Task: estimate the HSE06 result for trigonal AcAlNpO6 in P312.
Answer: calculated VBM–CBM gap 3.57 eV

Q: What does HSE06 give for orthorhombic Ba2YAlTe5 in Cmc2_1?
A: The calculated VBM–CBM gap is 1.71 eV.